| Formula | Space group | Case | Method | Remark | Substitution energy [eV] |
|---|---|---|---|---|---|
| TiTa4Mo5 | P4/mmm, No. 123 | substitutional Hf on the Ti site (Hf(Ti)), 1 of 4 replaced | DFT-PBEsol | - | 0.21 |
| CaCuO2 | P4/mmm, No. 123 | substitutional K on the Ca site (K(Ca)), 1 of 8 replaced | TM | doubtful: it includes the strain energy of another functional's geometry | 4.00 |
| GdLa3O | Cmmm, No. 65 | substitutional Lu on the Gd site (Lu(Gd)), 1 of 6 replaced | DFT-r2SCAN | - | 0.01 |
| Cu2Sb2S5 | - | substitutional Sn on the Sb site (Sn(Sb)) in a sheet, 1 of 8 replaced | DFT-r2SCAN | doubtful: the cells may differ in a second way, such as a distortion that only some of them made, so their differences needn't come from the stated change | -0.62 |
| La2Pd3TiGe4 | C222, No. 21 | substitutional Pt on the Pd site (Pt(Pd)) (5-fold site), 1 of 9 replaced | DFT-PBEsol | - | -0.32 |
| YPtAs | P63/mmc, No. 194 | substitutional La on the Y site (La(Y)) (site 1 of 2), 1 of 12 replaced | DFT-HSE06 | - | -0.20 |
| ordered Hf0.75Ti0.25Te2 | - | substitutional Bi on the Te site (Bi(Te)) (next to 3 Hf) in a sheet, 1 of 24 replaced | GAM | doubtful: it includes the strain energy of another functional's geometry | 1.48 |
| K2NiF4-type C2S | - | substitutional Ti on the Ca site (Ti(Ca)), 1 of 10 replaced | DFT-PBEsol | - | 3.80 |
| Sr5PtAg2 | P-1 | Co substituting for Pt, 1 in 4 | DFT (LDA) | doubtful: it includes the strain energy of another functional's geometry | 3.39 |
| TiMnCu4Ga2 | P4/mmm, No. 123 | substitutional Ag on the Ti site (Ag(Ti)), 1 of 4 replaced | DFT-PBEsol | - | 1.44 |
| D03 Fe3Ga | Fm-3m | Ni substituting for Ga, 1 in 8 | DFT-r2SCAN | - | 0.01 |
| Cu2HgSiS2Se2 | Fmm2, No. 42 | substitutional In on the Si site (In(Si)), 1 of 4 replaced | r²SCAN+rVV10 | - | 0.37 |